Task: estimate the r²SCAN+rVV10 result for Cl1 Mo1 O4 Tb1 (C2/m).
Answer: shear modulus 21 GPa and Young's modulus of elasticity 58 GPa

Q: What does r²SCAN+rVV10 give for CdSiN2 (Pna21)?
A: The average volume per atom is 11.8 Å^3/atom.

Task: estimate the r2SCAN meta-GGA result for Sc$_{5}$MgGa$_{3}$ (#193).
Answer: E$_{form}$ -0.54 eV atom⁻¹

Q: What does r2SCAN meta-GGA give for Y$_{5}$Os$_{2}$O$_{12}$ (#12)?
A: The maximum on-site magnetic moment is 0.70 μ_B, the μ$_{0M}$ is 0.00 T and the energy of the lowest non-ferromagnetic order relative to the ferromagnetic state is -27 meV per magnetic atom.

Task: estimate the r2SCAN meta-GGA result for the CaBe$_{2}$Te$_{3}$ (0 1 0) surface (#9).
Answer: surface energy γ 0.39 J m-2

Task: estimate the r²SCANh result for SrNb$_{2}$O$_{4}$ (#57).
Answer: E$_{form}$ -2.91 eV atom⁻¹

Task: estimate the HSE06 hybrid DFT result for SnSiTe$_{3}$ (#12).
Answer: theoretical E$_{g}$^dir 0.59 eV

Task: estimate the DFT-LDA result for the SrPtZn (1 0 0) surface (#62).
Answer: surface energy γ 0.98 J m-2